Computed values

r²SCAN predicts that Li2HgSiSe4 in I-42m, No. 121 (carriers: holes, per-atom: 0.05) has a r2SCAN ω_ln for hole doping of 0.05 per atom of 9.4 meV.